the second transition state in the aqueous oxidation of the Si-H bond of Si(OH)3-H by ClO⁻, 3 further explicit waters, etchant at 1 mol/L, multistep oxidation; at this point: H-O forms, Si-H breaks and O-Cl breaks by B3LYP-D4/C-PCM -> internuclear distance of the scissile Si–H bond to the leaving group 1.586 Å, imag. freq. (abs. value) 428 cm-1
initially bare anatase TiO2(001), after adsorbing 5.5 HBr per nm², 1.28 nm² cell by r2SCAN+rVV10 (remark: a rebuilt layer, which a real surface needn't reach; the starting surface has a lower form) -> total number of ruptured back bonds in the cell 2
extra Ni atom in porous organosilicate glass (SiCOH) with two methyl groups to three Si, charge state +1, averaged over cells by PBEsol on r2SCAN geometries (remark: not checked against measurements; the glass is a bond-switching model) -> barrier for 10 Å migration out of its deepest site 0.94 eV
amorphous gallium zinc oxide with an atomic Ga:Zn ratio of 5:1, Ga atom (bonded to 4 O; 3.26 Å from the defect) at interstitial H (charge -1; as a hydroxyl; nearest metals Ga at 2.3 Å, Ga at 2.4 Å, Ga at 2.6 Å, Zn at 2.7 Å and Ga at 3.1 Å) by LAK on r2SCAN geometries (remark: such values missed their lab check; a learned potential made the glass; metals trap two of the electrons) -> ⁷¹Ga quadrupolar coupling constant C_Q 20.3 MHz
F-for-O substitution in amorphous In-Zn oxide with 1 In to every 5 Zn, in place of an O atom that was bonded to four Zn atoms at 1.95, 1.96, 1.96 and 2.01 Å by r2SCAN (remark: a learned potential made the glass; not checked against measurements; one site in one model) -> Fermi level, counted upwards from the conduction band minimum, at which the ion takes two electrons and parts into a neutral O vacancy and a distant ion (charge +1) 0.79 eV
monoclinic zirconium(IV) oxide, Pd substituting for Zr, net magnetization 1 μB (q = -1), 0 μB (q = -2), metastable geometry for q = -1 by HISS (remark: such values missed their lab check) -> ΔE_rel at q = -1, initial geometry q = -2 0.99 eV, Huang–Rhys factor S for relaxation in charge state -1 from the geometry of charge state -2 41, effective vibrational energy ħΩ of the charge -1 state along the -1/-2 configuration coordinate 19 meV, ΔE_rel at q = -2, initial geometry q = -1 1.52 eV, Huang–Rhys factor S for relaxation in charge state -2 from the geometry of charge state -1 54, effective vibrational energy ħΩ of the charge -2 state along the -1/-2 configuration coordinate 24 meV
β-Si3N4(0001) with NH2 and NH coverages of 6.0 and 6.0 nm⁻², band of the bend of NH bonded to two Si (mixed with the antisymmetric Si-N stretch of NH bonded to two Si; the 2nd highest in wavenumber of 3 such; one mode per cell) at the reacting site after the step N-H* + HfI4 → N-HfI3* + HI, 1.5 nm² supercell by rev-vdW-DF2 (remark: such values missed their lab check in r2SCAN+rVV10; the product may have lower forms) -> harmonic normal-mode frequency 1135 cm-1
Ge(111), with one H on each top Ge atom, etch step (*Ge)Ge(OH)3 + HF(g) → *GeH + GeF(OH)3(g) (HF breaking the last Ge-Ge back bond; once the site has reacted with 2 H2O), 1.25 nm² cell by transition-state theory on HSE06-D3(BJ)//r2SCAN+rVV10 with a ωB97M-V cluster correction (remark: r2SCAN+rVV10 missed its lab check on barriers) -> log₁₀ of the barrier-crossing rate (s⁻¹ per free site) from the gas phase at 25 °C and 1 Torr -24.8, log₁₀ of the barrier-crossing rate (s⁻¹ per free site) from the gas phase at 250 °C and 1 Torr -13.1, log₁₀ of the barrier-crossing rate (s⁻¹ per free site) from the gas phase at 600 °C and 1 Torr -6.8, base-10 logarithm of the first-order rate constant in s⁻¹ for reaction of the adsorbed reactant at 25 °C -22.4, base-10 logarithm of the first-order rate constant in s⁻¹ for reaction of the adsorbed reactant at 250 °C -7.5, base-10 logarithm of the first-order rate constant in s⁻¹ for reaction of the adsorbed reactant at 600 °C 0.5
P(CH3)3 adsorbed on η2-CuAl(001) terminated by Al and Cu (axes b < c < a) by rev-vdW-DF2 -> smallest bond length between P of the adsorbate and Al of the surface 2.44 Å, intra-adsorbate C–P bond length 1.83 Å
decomposition of Al(CH3)2Cl* to Al(CH3)2* + Cl* over aluminum-terminated RuAl(100) with preadsorbed oxygen (16.7 atoms/nm²), 1.07 nm² surface supercell by r2SCAN+rVV10//rev-vdW-DF2 (remark: the same calculation in rev-vdW-DF2 missed its lab check on clean surfaces' barriers; the layer has a lower arrangement that the search missed; the surface itself rearranges; counts from the reactant's rearranged layer; it binds differently on the clean surface) -> change in transition-state energy from the clean surface, with both energies relative to the gas -1.40 eV
IrCl(CO)3 adsorbed on the Ir(111) surface precovered with 3.9 × 10^14 C2H5/cm², 1.03 nm² surface supercell by rev-vdW-DF2 (remark: this method missed its lab check on clean surfaces; the layer rearranges into a higher form than its reference, and a lower one may exist; an adsorbed state may be short-lived; it may split as it lands) -> Ead (negative = bound) -2.62 eV, change in adsorption energy relative to the clean surface (positive = weaker binding) 0.71 eV
aqueous-phase Ge–Si bond scission by HF + H3O⁺ in the SiGe model cluster GeH2(SiH3)-SiH3, microsolvated with 3 more H2O, 1 mol/L etchant, pre-formed etchant complex, dissociative pathway by LC-ωPBE-D3(BJ)/SMD//B3LYP-D4 (remark: this method missed its lab check; the change with temperature is unreliable; ωB97M-V's barriers for Ge and SiGe are far above those from measured etch rates) -> log10 k (Eyring, per bond, k in s⁻¹, 80 °C, 1 M preassociated etchant) -16.6